bare Ta(110), Cl atom (in Cl3Hf; bonded to Hf) of the adsorbed product of the step HfCl4 → HfCl3* + Cl*, coverage 0.81 per nm² / r²SCAN+rVV10 (remark: the product may have lower forms) / bond length Cl-Hf 2.33 Å / height above the adsorbate-free surface's top heavy atom 4.1 Å
amorphous Ta2O5 with 4.7 OH per nm², Cl atom (bonded to Hf; accepting an H bond from O; one of 3 alike) of intact adsorbed HfCl4, coverage 0.79 per nm² / r²SCAN+rVV10 (remark: one small patch, and a learned potential made the glass; the surface is metastable, as it has a lower form) / bond length Cl-Hf 2.41 Å / hydrogen-bond length from H to its acceptor (accepted from O) 2.27 Å / height above the adsorbate-free surface's top heavy atom 0.0 Å